- Li2ZnGeSe4 (I-4, No. 82): the study of doping limits (r²SCAN+rVV10, against HSE06's band edges) p-type Fermi-level pinning energy above the valence-band maximum 0.60 eV, n-type doping limit (E_CBM − EF) 0.99 eV, minimum of the electron and hole doping limits 0.60 eV
- KNbS2 (P63/mmc, No. 194): the study of doping limits (r²SCAN, against HSE06's band edges) p-type Fermi-level pinning energy above the valence-band maximum -2.43 eV, n-type doping limit (E_CBM − EF) 1.31 eV
- Ca7PbO8 (Fm-3m, No. 225): the study of doping limits (r²SCAN, against HSE06's band edges) p-type Fermi-level pinning energy above the valence-band maximum 0.56 eV, n-type doping limit (E_CBM − EF) 2.21 eV
- CuP15 (P21/c, No. 14): the study of doping limits (r²SCAN, against HSE06's band edges) p-type Fermi-level pinning energy above the valence-band maximum 0.62 eV, n-type doping limit (E_CBM − EF) 0.54 eV, minimum of the electron and hole doping limits 0.54 eV
- Li2SiTeSe2 (Cmc21, No. 36): the study of doping limits (r²SCAN+rVV10, against HSE06's band edges) p-type Fermi-level pinning energy above the valence-band maximum 0.60 eV, n-type doping limit (E_CBM − EF) 0.70 eV, minimum of the electron and hole doping limits 0.60 eV
- ScIn7O12 (C2/c): the study of doping limits (r²SCAN, against HSE06's band edges) p-type Fermi-level pinning energy above the valence-band maximum 0.87 eV, n-type doping limit (E_CBM − EF) -1.62 eV
- Na2Ti2O5 (Ima2, No. 46): the study of doping limits (r²SCAN, against HSE06's band edges) p-type Fermi-level pinning energy above the valence-band maximum 1.01 eV, n-type doping limit (E_CBM − EF) 0.31 eV
- Li3Y4AgSe2S6 (R-3m, No. 166): the study of doping limits (r²SCAN, against HSE06's band edges) p-type Fermi-level pinning energy above the valence-band maximum 1.29 eV, n-type doping limit (E_CBM − EF) 1.12 eV, minimum of the electron and hole doping limits 1.12 eV
- HoOI (P4/nmm, No. 129): the study of doping limits (r²SCAN+rVV10, against HSE06's band edges) p-type Fermi-level pinning energy above the valence-band maximum -0.24 eV, n-type doping limit (E_CBM − EF) -0.38 eV
- Y2S3 (Pnma, No. 62): the study of doping limits (r²SCAN+rVV10, against HSE06's band edges) p-type Fermi-level pinning energy above the valence-band maximum 0.03 eV, n-type doping limit (E_CBM − EF) -1.22 eV
- Pr4O5Te (P-3m1, No. 164): the study of doping limits (r²SCAN, against HSE06's band edges) p-type Fermi-level pinning energy above the valence-band maximum -0.79 eV, n-type doping limit (E_CBM − EF) -0.36 eV
- K2InGaTe4 (I-42m, No. 121): the study of doping limits (r²SCAN+rVV10, against HSE06's band edges) p-type Fermi-level pinning energy above the valence-band maximum -0.26 eV, n-type doping limit (E_CBM − EF) -0.30 eV